DFT results

LiAuI<sub>4</sub> in P2<sub>1</sub>/c, +0.5% (001) biaxial strain | HSE06@PBE | calculated lowest direct band-gap energy E<sub>dir</sub> 1.147 eV
M'-YTaO4 in P2/c | SevenNet-l3i5+D3(BJ) (machine-learned potential) | ΔE relative to P-4m2 -226.5 meV/atom
TaVO<sub>5</sub> in Pm, at a pressure of 3 GPa | r2SCAN | hole conductivity effective mass (directional harmonic mean) 1.900 m_0
Rb<sub>3</sub>Na<sub>2</sub>Br<sub>5</sub> in I4/mmm | PBE+D3(BJ) | hole conductivity effective mass (directional harmonic mean) 1.542 m_0
TaVO<sub>4</sub> in Cmmm | PBEsol | net spin moment 0.33 μ_B/atom
chalcopyrite LiInTe2 in I-42d | PET-OMat-S (machine-learned potential) | compression modulus 23 GPa
Re2S2SeTe, sheet | RPBE (remark: doubtful) | work function Φ 3.64 eV
YSc<sub>4</sub>N<sub>5</sub> in C2/m, -1.5% (010) biaxial strain | PBE | unit-cell parameter a 10.63 Å | b-axis length 3.277 Å | c 7.861 Å | density 4.720 g/cm^3 | average nearest-neighbor distance 2.221 Å | d<sub>min</sub>(Y–first shell) 2.331 Å
Fe<sub>2</sub>PtNi in Pmm2 | LDA | average DOS within approximately ±0.2 eV of the Fermi level 0.904 states/eV per atom | Fermi-surface average of v<sub>F</sub> 2.855 10⁵ m/s | degree of spin polarisation around E<sub>F</sub> -31.37 % | max. atomic spin moment m<sub>s</sub> 2.587 Bohr magnetons
TiHfCN in P4/mmm, -2% biaxial strain in the (001) plane | PET-MAD-S 1.6 (machine-learned potential) | cell volume per atom 10.6 Å^3/atom
GeSi9C4 in Cm, +0.5% biaxial strain in the (100) plane | PET-MAD-S 1.6 (machine-learned potential) | ΔE vs. the undeformed cell 0.667 meV/atom | avg. in-plane stress (+ = tension) 1.422 GPa
LiFe<sub>2</sub>AgO<sub>6</sub> in R32 | SCAN (remark: doubtful) | average DOS within approximately ±0.2 eV of the Fermi level 0.366 states/eV per atom | degree of spin polarisation around E<sub>F</sub> -95.66 %
AuAlS2 in P63/mmc | SevenNet-0 (machine-learned potential) | compression modulus 60 GPa
LiAg2 in P2/m, +1.5% uniaxial strain along [010] | LDA | minimum optical phonon frequency ω<sub>min</sub> at the Γ point (imaginary modes negative) 46.90 1/cm
Al<sub>3</sub>NPAs in Imm2 | PET-MAD-S 1.6 (machine-learned potential) | E<sub>f</sub> -0.69 eV/atom
Hf<sub>6</sub>V<sub>7</sub>Ni in P6<sub>3</sub>/mmc | PBE | cell volume per atom 17.3 Å^3/atom